DFT results

reduced-density amorphous InGaZnO<sub>4</sub> (ρ = 5.53 g cm⁻³), In atom (neighbours O at 2.12, 2.14, 2.16, 2.17 and 2.32 Å; nearest metal Zn at 3.07 Å; 5.14 Å from the defect) at an O vacancy with one H 2.6 Å away (charge 0; as H on metal; the missing O was bonded to 4 In; the metals nearest to the vacant site are In at 2.1 Å, In at 2.2 Å, In at 2.6 Å, In at 2.7 Å and Ga at 3.6 Å); DFT (r2SCAN) (remark: not checked against measurements; a learned potential made the glass; this method's Ga and In couplings were 30 to 70% too small in two measured radicals; the isotropic part lacks core polarization; this form is never the stable one in HSE06); ¹¹⁵In hyperfine tensor average (A<sub>xx</sub> + A<sub>yy</sub> + A<sub>zz</sub>)/3: 15.7 MHz; principal hyperfine parameter A<sub>ii</sub> of ¹¹⁵In (smallest in magnitude): 15.0 MHz; second-strongest principal hyperfine coupling to the indium-115 nucleus: 15.5 MHz; ¹¹⁵In hyperfine interaction along the principal axis of strongest coupling: 16.7 MHz